Computed values

- gaseous GeCl3(NEt2)⁻, doublet, anion of: trichloro(diethylamino)germane: ωB97X-D3(BJ) maximum Hirshfeld Nα − Nβ on one Cl atom 0.20, Hirshfeld spin population on the NEt2 ligand 0.06
- transition state of oxygen in-diffusion at the (110) surface of copper, 1.8 O/nm², most stable subsurface site at depth ≤ 2.15 Å ↔ most stable site at depth 2.15–4.3 Å: rev-vdW-DF2 lower of the two O vibrational frequencies perpendicular to the path (host atoms fixed) 401 1/cm, frequency ν of the stiffer of the two O vibrations perpendicular to the diffusion path, host held fixed 527 1/cm
- reaction Mo(PhEt)2* → Mo(cyclo[C(CHCH3)CHCHCHCHCH])(PhEt)* + H* on Mo(110) precovered with 4.6 NH per nm², 1.75 nm² cell, PhEt: ethylbenzene: optB88-vdW//rev-vdW-DF2 (remark: the same calculation in rev-vdW-DF2 missed its lab check on clean surfaces' barriers; any barrier to entering the layer is left out) transition-state energy referenced to the vapor-phase reactant -0.87 eV
- InGaZnO₄ in P2/m, No. 10, defect pair of substitutional Hf on the In site and a vacancy on the Ga sublattice, Ga and Zn ordered in rows, charge -1, spin 1/2, on the In site with 6 O at a mean 2.19 Å, about C1 symmetry, nucleus: O with 2 Ga at 1.90 to 1.91 Å and 1 Zn at 1.99 Å, 2.61 Å from the atom with the most spin: PBEsol on HSE06 geometries a_iso(¹⁷O) -1.29 MHz, anisotropic ¹⁷O hyperfine coupling constant b (A∥ = a + 2b) -6.63 MHz, ¹⁷O quadrupolar coupling constant CQ 4.64 MHz, N↑ − N↓ in the atom's Voronoi cell 0.038 electrons
- reaction Rh(C2H4)2(Cp)* → Rh(cyclo[CCHCHCHCH])(C2H4)2* + H* on Rh(111) precovered with 5.1 O per nm², lateral cell area: 1.57 nm²: rev-vdW-DF2 length of the breaking C-H bond in the transition state 1.64 Å, magnitude of the imaginary frequency at the transition state in the rigid-slab approximation 749 1/cm, net charge on the adsorbate at the saddle point (Bader partitioning) 0.34 e, ZPE difference between transition state and initial state -0.20 eV
- H dopant on the N sublattice at the (101̄0)-plane 180° domain wall in wurtzite AlN, zigzag-type IDB*, defect charge state +2, defect coverage of one per 93 Å² of wall, planar wall displacement: r2SCAN+rVV10 (remark: not checked against measurements; uncorrected for its images' field, which can attract the wall) activation energy for the domain wall to step through the defect (easier direction) 2.509 eV, ΔE‡ of the domain-wall step through the defect, harder direction 3.303 eV, ΔE_barrier for the DW to pass the defect, overall, easier direction 3.684 eV, overall migration barrier of the domain wall past the defect in the harder direction 3.762 eV
- the aqueous conversion of [In(C2H4NO2)2(H2O)2]⁺ (octahedral, singlet, ligand bound by 2 amine N and 2 carboxyl O) to [In(C2H4NO2)(C2H5NO2)(OH)(H2O)2]⁺ (octahedral, singlet, ligand bound by 1 amine N and 2 carboxyl O, protonated at amine N), balanced by liquid water; ligand, in any protonation state: glycinate: LC-ωPBE-D3(BJ)/SMD//B3LYP-D4 with no outer waters (remark: not checked against measurements) ΔG° at 25 °C 25.1 kJ mol⁻¹
- reaction TaNBr* → TaN* + Br* on N-terminated ε-TaN(10-11): harmonic transition-state theory on RPBE//rev-vdW-DF2 log10 of the forward rate constant in s⁻¹ at 200 °C 7.4, log10 of the forward rate constant in s⁻¹ at 300 °C 8.2, log10 of the forward rate constant in s⁻¹ at 400 °C 8.8, 300 °C reverse rate constant per site at unit coverages, log10(k/s⁻¹) 10.3
- vacancy-compensated Gd-doped Pca2₁ ZrO₂, Gd on 6.25% of cation sites and vacancies on 1.56% of O sites, (001) epitaxial film, biaxial strain of -1%, alloy modelled by one Zr₃₀Gd₂O₆₃ SQS, spatially uniform switching by oxygen transit through the metal planes, via Pbcm: r2SCAN+rVV10 (remark: this method missed its lab check; real films switch at far lower fields) ideal coercive field from the steepest point of the switching energy profile, forward 16.2 MV/cm, ideal coercive field from the steepest point of the switching energy profile, backward 14.8 MV/cm
- 4H-SiC, migration of the P interstitial, path: the lowest for long-range travel within one plane, charge -1: HSE06 (remark: a rival form or path lies close; not checked against measurements) lowest principal component of the activation elastic dipole tensor, transition state minus the orientation average of the ground state (positive if the crystal expands) -16.3 eV, intermediate principal component of the activation elastic dipole, saddle point minus orientation-averaged ground state (positive if it expands the crystal) -5.8 eV, highest principal value of the activation elastic dipole tensor (saddle point minus orientation-averaged ground state, positive for expansion) 6.3 eV
- bare Al(111) surface, C atom (in C2H5; bonded to 3 H and C) of reacted ZnEt2 (split into C2H5Zn (on Al) and C2H5 (on Al)), coverage 0.91 × 10¹⁴ cm⁻²: RPBE ΔSCF on r2SCAN+rVV10 geometries (remark: its lab check passed, but had no case like this; other products may be lower) Fermi-referenced C 1s XPS binding energy calibrated to a single measured peak 284.41 eV
- BP in F4̄3m, No. 216, arsenic on a phosphorus site at a coherent twin boundary (CTB) on (111), rotational twin, defect charge q = 0: r2SCAN (VASP) (remark: not checked against measurements; no larger than its uncertainty) change in the fault energy per 1% of sites (of the P sites, estimated for a dilute random solution) -0.1 mJ/m²